Simulation summary

Li5Zn2N3 [R3m, rhombohedral] | r²SCAN | energy of formation: -0.37 eV per atom
AgIn3P2Se2 [P-4m2, tetragonal] | HSE06+D3 | energy of formation: -0.38 eV per atom